Computed values

- MgBeH4 (space group Pnma, orthorhombic): r2SCAN calculated band gap 4.79 eV
- CaY2O4 (space group Fd-3m, cubic): r2SCAN calculated band gap 4.80 eV
- Pd2SiS4 (space group P4/nmm, tetragonal): HSE06 with spin-orbit coupling calculated band gap 1.48 eV
- FeSb3O6 (space group R3c, rhombohedral): r2SCAN+U+rVV10 calculated band gap 2.32 eV
- SrTa3O6 (space group Immm, orthorhombic): r2SCANh calculated band gap 0.21 eV
- TiGeNOF9 (space group P212121, orthorhombic): HSE06 calculated band gap 5.33 eV
- rhenium mononitride (ReN) (space group P63/mmc, hexagonal): r2SCAN calculated band gap 0.00 eV
- LiMoS2 (space group P-1, triclinic): r2SCANh calculated band gap 1.65 eV
- NaMgSb (space group F-43m, cubic): HSE06 calculated band gap 1.78 eV
- Al2SiTe (space group I-42d, tetragonal): HSE06 calculated band gap 1.58 eV
- Cu10In4Ga5AlS20 (space group P1, triclinic): HSE06 calculated band gap 1.83 eV
- Nb2Mn4Ga3C3 (space group C2/m, monoclinic): r2SCAN calculated band gap 0.00 eV
- ScTa3N6 (space group Ia-3, cubic): r2SCANh calculated band gap 1.02 eV
- SrSb2Te4 (space group P21/m, monoclinic), nonmagnetic calculation: r2SCAN calculated band gap 0.69 eV
- CsMn4SbS3 (space group Cmcm): HSE06 calculated band gap 2.48 eV
- Zr3MoN6 (space group P21/m): r2SCAN calculated band gap 1.29 eV